r2SCAN+rVV10 predicts that a WB2(0001)/Cu2CdSiTe4(103) junction (remark: this method failed a lab check: work of separation) has a work of separation of 2.91 J/m².
r2SCAN+rVV10 gives a TiO2(112) (I4_1/amd)/GaP(100) junction a shortest distance across of 1.94 Å and an interface dipole of -0.519 eV.
r2SCAN+rVV10 predicts that a HfTe5(010)/Rb2O(111) junction has a shortest distance across of 3.63 Å and an interface dipole of 3.10 eV.
r2SCAN+rVV10 with HSE06 band edges gives a film of CoB(001) on Cu2ZnSiS4(010) (remark: this method failed a lab check: a barrier's change between two metals on one substrate) an electron barrier of 1.42 eV and a hole barrier of 1.28 eV.
r2SCAN+rVV10 gives Pm-3m AuZn(110) on C2/c Bi2Se3O10(100) (remark: this method failed a lab check: work of separation) a work of separation of 0.738 J/m².
r2SCAN predicts that the Sn3Pt–amorphous ZrO2 interface (remark: a learned potential made the glass) has a work function of the parted electrode of 4.26 eV and a unrelaxed work of separation of 0.445 J/m².
HSE06 with r2SCAN's spin-orbit shift gives PbO on In2Se3-tet a calculated lower sheet's gap of 1.50 eV and a calculated upper sheet's gap of 3.56 eV.
r2SCAN+rVV10 gives a zinc-blende BN(111)B/CaCO3(0001) junction a shortest distance across of 1.51 Å.
r2SCAN+rVV10 with HSE06 band edges gives a film of ZrTe(10-10) on ZnCO3(10-14) (remark: this method failed a lab check: a barrier's change between two metals on one substrate) an electron barrier of 2.24 eV and a hole barrier of 3.60 eV.
r2SCAN+rVV10 gives the LiAlP2S6 bilayer (remark: this method failed a lab check: work of separation) a work of separation of 0.215 J/m².
r2SCAN+rVV10 with HSE06 band edges predicts that P-3m1 CaCd2Sb2(0001) on P-3m1 CaO2H2(0001) has a valence offset (film less substrate) of 3.38 eV and a conduction offset (film less substrate) of -2.18 eV.
r2SCAN+rVV10 predicts that Pd(001) on top of corundum-structured Al2O3(01−12) has a spacing of 2.05 Å.
r2SCAN+rVV10 with HSE06 band edges gives a film of Sc2C(0001) on BaS3(001), coincidence cell 2 (remark: this method failed a lab check: a barrier's change between two metals on one substrate) an electron barrier of 0.288 eV and a hole barrier of 2.16 eV.
r2SCAN+rVV10 predicts that Pm-3m BaMoO3(100) on P4mm PbTiO3(100) (remark: this method failed a lab check: work of separation) has a work of separation of 2.82 J/m².
r2SCAN+rVV10 with HSE06 band edges predicts that P42/mnm SnO2(110) on C2/m In2Ge2O7(010) has a valence offset (film less substrate) of -0.196 eV and a conduction offset (film less substrate) of -1.22 eV.
r2SCAN with HSE06 band edges gives the Pt3Ga–amorphous SiO2 interface (remark: a learned potential made the glass; doubtful) a hole barrier of 4.37 eV.
r2SCAN+rVV10 with HSE06 band edges gives MgS(100)/Ag2ZnSnS4(001) a valence offset (film less substrate) of -1.16 eV and a conduction offset (film less substrate) of 1.35 eV.
r2SCAN+rVV10 gives a Ba2BiSbO6(11-20)/InP(110) junction a work of separation of 1.03 J/m², a shortest distance across of 1.61 Å and an interface dipole of -0.714 eV.
r2SCAN with HSE06 band edges gives a Be contact to In2AsP(001) (remark: this method failed a lab check: a barrier's change between two contacts on one III–V crystal; this method failed a lab check: a barrier's change between two nitrides or other such compounds on Si or Ge) an electron barrier of -0.282 eV and a hole barrier of 1.03 eV.
r2SCAN+rVV10 predicts that a V3Ge(100)/BaZrN2(001) junction has a shortest distance across of 1.90 Å and an interface dipole of 2.82 eV.
HSE06 + SOC predicts that Zn0.75Cd0.25S0.8125Te0.1875/Zn0.75Cd0.25S on GaAs(001) has an electron barrier from the first layer into the second of 0.0491 eV, a hole barrier from the first layer into the second of 0.558 eV, a calculated first layer's gap of 2.12 eV and a calculated second layer's gap of 2.73 eV.
r2SCAN+rVV10 with HSE06 band edges predicts that Sr3P4(010)/BaAu2P4(111) has a valence offset (film less substrate) of -0.367 eV and a conduction offset (film less substrate) of 0.367 eV.
r2SCAN+rVV10 with HSE06 band edges predicts that Ca2Si(001)/Li2Te(111) has a valence offset (film less substrate) of 1.76 eV and a conduction offset (film less substrate) of -0.488 eV.
r2SCAN+rVV10 gives Fm-3m Au(110) on Pbca ZnSb(001), fit 4 (remark: this method failed a lab check: work of separation) a work of separation of 1.53 J/m².
r2SCAN+rVV10 with HSE06 band edges gives PtS(112)/CaGa2As2(10-14) a valence offset (film less substrate) of -1.32 eV and a conduction offset (film less substrate) of -0.154 eV.
r2SCAN+rVV10 with HSE06 band edges gives zinc-blende BN(110)/Ba3GeO(010) a valence offset (film less substrate) of -3.98 eV and a conduction offset (film less substrate) of 1.23 eV.
r2SCAN+rVV10 gives P4/nmm NdOBr(001) on Pm-3m BaSnO3(100), fit 2 a work of separation of 0.308 J/m², a shortest distance across of 3.02 Å and an interface dipole of -0.382 eV.
r2SCAN predicts that BeGeAs2 (space group I-42d) has a density of 4.86 g/cm³, an energy above competing phases of -66 meV/atom and a cohesive energy of 3.60 eV/atom.
r2SCAN+rVV10 gives an Ag(110)/Mg3P2(110) junction, coincidence cell 2 a shortest distance across of 2.46 Å and an interface dipole of 0.218 eV.
r2SCAN+rVV10 with HSE06 band edges gives a film of W5Si3(100) on Fe2O3(10-11) (remark: this method failed a lab check: a barrier's change between two metals on one substrate) an electron barrier of 1.15 eV and a hole barrier of 2.30 eV.
r2SCAN+rVV10 predicts that Pm-3m ScPt(110) on Fd-3m MgAl2O4(110) has a shortest distance across of 2.00 Å and an interface dipole of 0.0634 eV.
HSE06 + SOC gives GaAs/In0.25Ga0.75P on GaAs0.8P0.2(001) an electron barrier from the first layer into the second of 0.229 eV, a hole barrier from the first layer into the second of 0.454 eV, a calculated first layer's gap of 1.35 eV and a calculated second layer's gap of 2.03 eV.